According to rVV10, C₁₇H₂₂B₁₀ (P-1) (pressure: 1 GPa) has a calculated min. direct gap of 1.933 eV.

According to WC, AsO₆SbSr (P312) (sheared by +4.5% between the [1-100] and [0001] axes) has a calculated min. direct gap of 3.422 eV.